Simulation summary

crystal & system & functional & remark & net growth per cycle of iridium at a deposition temperature of 400 °C [atoms/nm²] \\
\hline
thermal ALD of Ir on Ir(111) from Ir(CH2CHCH2)3, then H2O & doses: 10 Pa for 2 s then 100 Pa for 10 s, with 5 s purges & a mean-field microkinetic model on rev-vdW-DF2 (worse than guessing on published processes) & this model missed its lab check; the precursor already loosens a ligand as it lands; the model has no sink for the precursor's carbon, so any that stays limits growth; unlimited, CVD-like growth from an endless supply of gas, with solid C favoured & 2.0 \\